r²SCAN run on Ba2Ca2Al15 (space group R-3m) finished: D_calc = 3.16 g cm⁻³, formation energy with respect to competing phases = 120 meV/atom, cohesive energy = 3.41 eV/atom, electronic density of states at the Fermi level N(EF) = 0.50 per eV per atom
RPBE run on Ca3PbN (space group Pm-3m), (100) surface (remark: on the Ca2N side of (100), next to Ca, N and Pb) finished: RPBE energy of N2 fragments coadsorbed on neighboring sites = 0.15 eV
r2SCAN+rVV10 run on In3Se2S2 (space group C2/m) finished: elongation of the equilibrium crystal habit = 1.23, equilibrium morphology flatness = 1.26, dominant facet family's share of the equilibrium crystal shape (ECS) area = 16 %, ⟨γ⟩_Wulff = 0.401 J m-2, energy of formation for a particle 5 nanometres in size = -0.606 eV/atom, ECS sphericity = 0.93
r²SCAN run on SrPd3Zn2 (space group P6/mmm), (30-31) face finished: work function Φ = 3.7 eV
r²SCAN run on MgZn4S5 (space group P3m1) finished: atomic volume = 20 Å³ per atom
r2SCAN+rVV10 run on Te2SO7 (space group Pmn21) finished: magnetization M = 0.0 μ_B/atom
HSE run on PbTi2O5 (space group Pmmn) finished: E_form = -2.7 eV/atom
r²SCAN run on Ni3RuSi2 (space group Pmc21) finished: atomic volume = 11 Å³ per atom